At the EAM (force field) level, Ta4Mo3 (I4/mmm, No. 139) (uniaxially strained by +1% along [100]) shows an E_strained − E_unstrained of 0.940 meV/atom and an applied uniaxial stress (σ > 0 for tension) of 1.784 GPa.